Calculated properties

| formula | space group | case | functional | remark | result |
|---|---|---|---|---|---|
| SnCoRhTi | F-43m | Ga-for-Sn substitution, 1 out of 8 | MACE-MPA-0 (machine-learned potential) | not the ground state | substitution energy -0.65 eV |
| V5S8 | C2/m | Bi-for-vanadium substitution (site 1 of 3), 1 out of 10 | MACE-MPA-0 (machine-learned potential) | - | substitution energy 2.33 eV |
| NiRh5 | P4/mmm | - | HSE06 | - | density of states within about 0.2 eV of the Fermi level 0.860 states/eV per atom |
| NbWS3Se | - | Br substituting for Se in a sheet, 1 in 6 | r²SCAN+SOC | - | density of states within about 0.4 eV of the Fermi level 0.349 states/eV per atom |
| Ni4Cu3 | I4/mmm | (100) surface, 3.7 Å film | r2SCAN | - | mean distance to the nearest neighbour 2.365 Å; distance between the film's outermost nuclei 2.460 Å; shortest distance between two atoms 2.254 Å |
| Hg5CdSe6 | P31m | - | PET-OMAD-S+D3(BJ) (machine-learned potential) | - | volume 27.8 Å³ per atom |
| In8PAs3Sb4 | Pm | neutral As on the In site (site 8 of 8), pure-element reservoirs, 32-atom supercell | r²SCAN+D3(BJ)-ATM | - | formation energy 1.84 eV |
| Zr2PS2 | R-3m | C substituting for S, 1 in 14 | r²SCAN+SOC | - | density of states within about 0.4 eV of the Fermi level 0.259 states/eV per atom |